Simulation summary

Calculations on a C atom (in a molecule with no bond to the surface; bonded to N and 3 C; one of 2 alike) of intact adsorbed SiH2(NHtBu)2 on amorphous SiO2 bearing 4.1 OH groups per square nanometer (coverage 0.69 × 10¹⁴ cm⁻²) with r²SCAN ΔSCF on r²SCAN+rVV10 geometries (remark: its lab check passed, but had no case like this; one small patch, and a learned potential made the glass; the surface is metastable, as it has a lower form) yield a core-level C 1s binding energy (from the vacuum level of the adsorbate-free surface, calibrated to one measured line) of 291.05 eV.